- MgPdGa (space group I4mm, tetragonal), point defect Pd(Ga)⁰, vs. pure elements, 27 atoms/cell: GGA-PBEsol formation energy -0.20 eV
- TiMo5Al2 (space group R-3m, rhombohedral), point defect V(Al)⁰, vs. pure elements, 32 atoms/cell: r²SCAN (remark: doubtful) formation energy 0.59 eV
- LaAg2Zn2 (space group I4/mmm, tetragonal), (100) surface, film 8.5 angstroms in thickness: v2-sregTM work function 3.60 eV
- Co2PtNi (space group P4/mmm, tetragonal), point defect O(i)⁰, supercell of 32 atoms: r²SCAN largest shift of a host atom 0.195 Å
- Ga4Al4As5Sb3 (space group P3m1, trigonal), point defect Zn(Ga) (site 2 of 4), site fraction 1/12: MN15 computed widest gap near the Fermi level 1.175 eV, computed gap between filled and empty levels 0.000 eV
- In3Te2, (11-20)-oriented film, approximately 9 Å thick, with Sc on the outermost In sites: HSE computed band gap 0.72 eV
- ZrNb2CN2 (space group P-3m1, trigonal): HSE computed band gap 0.00 eV
- Y2MnCuC (space group P4/mmm, tetragonal), point defect V(Cu)⁰, supercell of 30 atoms: BEEF-vdW (remark: not the ground state) density of states within about 0.4 eV of the Fermi level 0.832 states/eV per atom, spin polarisation near the Fermi level -39.95 %, net spin moment of the cell 12.17 μB, largest spin moment on one atom 2.552 μB
- MnAsS4, point defect Si(As) in a sheet, site fraction 1/6: r²SCAN work function 5.77 eV
- PdCuZnAl, (110)-oriented film, approximately 11 Å thick, with Sn on the outermost Al sites: optB86b-vdW density of states within about 0.2 eV of the Fermi level 0.297 states/eV per atom
- Ta2Nb5, (0001)-oriented film, ~13 Å thick ({111} of the parent cubic lattice), outermost Ta replaced by Mo: HSE computed band gap 0.00 eV
- Li4OBr2 (space group I4/mmm), (100) surface, 7.8 Å film: rMS-RPBEl (remark: doubtful: it includes the strain energy of another functional's geometry) surface energy 0.23 J/m²